Computed values

the reaction tmm* → CH2C(CH)CH2* + H* on Ru(10-11), tmm: trimethylenemethane by optB88-vdW//rev-vdW-DF2 (remark: not checked against measurements) => reaction energy E_rxn, non-interacting separate adsorbates -0.04 eV